[Stillinger-Weber (force field)] ordered Cd0.875Hg0.125S0.875Se0.125 [R3m, no. 160], +1% strain applied along the [0001] axis: volume = 25.4 Å³ per atom
[RS-DDH] C6H14Cl2N2O2Zn [P-1, no. 2], external pressure of 3 GPa: computed band-gap energy = 7.22 eV
[MS-B86bl] barium magnesium fluoride [Cmcm, no. 63] (remark: doubtful: it includes the strain energy of another functional's geometry): E_f = -3.56 eV atom⁻¹
[r2SCAN+D3(BJ)] C16H2Br2F10N4 [P-1, no. 2] (remark: doubtful): hole conductivity effective mass (directional harmonic mean) = 2.519 m_0
[DFT-r2SCAN] rhombohedral aluminum carbide: elastic stiffness constant C33 = 394.1 GPa, elastic stiffness constant C44 = 114.6 GPa, polycrystalline Poisson's ratio ν (Hill average) = 0.210, longitudinal sound velocity vl (polycrystalline) = 10.64 km/s, polycrystalline transverse sound velocity = 6.449 km/s, elastic-constant Debye temperature TD = 942.0 K
[SCAN] Au2Ge [Fm-3m, no. 225]: computed band-gap energy = 0.00 eV
[DFT-r2SCAN] Nb6CuP2 [P-62m, no. 189]: E_f = -0.49 eV atom⁻¹
[DFT-PBEsol] Al4CO4 [Cmc21], -1% biaxial strain in the (001) plane: average electron effective mass = 0.39 m_0
[DFT-r2SCAN] CoPtCu6 [P-6m2, no. 187], lattice parameters set to CoPtNi6 values: bulk modulus K = 242 GPa
[rev-vdW-DF2] Ge3SSe5 [P31m, no. 157], lattice parameters set to Pt3SSe5 values: DOS within ~0.2 eV of EF = 0.421 states/eV per atom
[DFT (LDA)] cubic calcium metasilicate perovskite [Pm-3m, no. 221], external pressure of 9 GPa: computed minimum direct energy gap = 6.050 eV
[DFT-HSE06] MgSi2O5 [Cmcm, no. 63]: ρ_calc = 3.526 g/cm3, mean NN distance = 1.731 Å, length of lattice vector a = 3.190 Å, cell length b = 9.880 Å, unit-cell parameter c = 9.590 Å, Si-site bond length averaged over the 6 nearest neighbours = 1.875 Å
[DFT-r2SCAN] Mo3CrAl2C2 [P3m1, no. 156]: length of lattice vector a = 2.969 Å, unit-cell parameter c = 13.28 Å, ρ_calc = 6.841 g/cm3, mean NN distance = 2.231 Å, shortest C–neighbor distance in the first coordination shell = 1.981 Å, distance from carbon to the furthest atom in its first coordination sphere = 2.117 Å
[rev-vdW-DF2] Se [R-3m], at 1.5 GPa: RI at 193 nm = 1.702, optical constant k at λ = 193 nm = 1.013; vs observed: Se (amorphous) at ambient pressure: refractive index = 2.45 (at 2000 nm)
[r2SCAN+D3(BJ)] Rn [P6_3/mmc, no. 194]: hole conductivity effective mass (directional harmonic mean) = 1.279 m_0
[DFT (LDA)] Au8Ag3 [C2/m], -3% biaxial strain in the (001) plane: DOS within ~0.4 eV of EF = 0.270 states/eV per atom
[HSE06+D3(BJ)] iodine [I4/mmm, no. 139], external pressure of 6 GPa: computed band-gap energy = 0.00 eV; vs observed: I (Cmce) at ambient pressure: band gap = 1.35 eV (electrical and photoconductivity measurements)
[AM05] VNbTaO6 [P42nm], spins ferromagnetic: DOS within ~0.4 eV of EF = 0.406 states/eV per atom, spin polarization ratio near the Fermi energy = 44.45 %, maximum atom-resolved spin moment = 2.193 μ_B
[rev-vdW-DF2] CoNiCuAl [P4mm], on the lattice of RuNiCuAl: DOS within ~0.2 eV of EF = 1.088 states/eV per atom, Fermi-surface average of vF = 2.212 10⁵ m/s, spin polarization ratio near the Fermi energy = -64.67 %, maximum atom-resolved spin moment = 1.654 μ_B
[DFT-r2SCAN] MgZn5Se6 [P-62m, no. 189]: volume = 23.1 Å³ per atom
[rMS-RPBEl] PdPt3Si4 [Cc, no. 9] (remark: doubtful: it includes the strain energy of another functional's geometry): energy relative to the Pm ordering = -1.025 meV/atom
[DFT (LDA)] MgVI4 [C2/m, no. 12], 120° magnetic spiral: maximum atom-resolved spin moment = 2.614 μ_B, energy relative to the ferromagnetically initialized solution = -9.891 meV per V atom
[DFT (LDA)] MnFe2Pt [I-4m2] (remark: not the ground state; doubtful): orbital moment m_orb of the most strongly magnetic element = 0.065 μ_B
[r2SCAN+rVV10] Ag4Fe2Sn2Se7S [Pm], at 4 GPa: computed band-gap energy = 0.26 eV